DFT results

crystal	case	theory	remark	result
H interstitial close to the Si(110)/SiO2 interface	0.0 Å into the Si from interface 2, bonded to 1 O at charge +1, bonded to 1 Si at charge -1	HISS	one site in one model; a metastable level in HSE06; a charge may be bound only by the small cell; its depth differs with its charge; the same calculation in HSE06 missed its lab check	transition level above valence band of Si (+1/0) 1.38 eV
O vacancy near the interface of HfO2/SiO2 on Si(110)	0.9 Å into the amorphous HfO2 from interface 2, the first interface of SiO2 with HfO2, at a site bonded to 3 Hf	r²SCAN	one site in one model; a metastable level in HSE06; a lower structure may be missing; the same calculation in HSE06 missed its lab check	transition level above valence band of Si (+2/+1) 0.49 eV
H interstitial close to the Si(001)/Si4O5N2 interface	1.3 Å into the Si from interface 1, bonded to 1 Si at charge +1, bonded to 1 Si at charge -1	TASK	one site in one model; one charge is only metastable; includes a wider rearrangement of the stack; a lower state of another sort isn't counted; not converged with the cell's size; its depth differs with its charge; the same calculation in HSE06 missed its lab check	transition level above valence band of Si (0/-1) -0.33 eV